Simulation summary

tetragonal BeHgGeSe4 [I-4, #82] by HISS -> elastic Debye temperature 244.4 K
cubic Cs2SrCdCl6 [Fm-3m, #225] by LDA -> energy of formation -2.09 eV/atom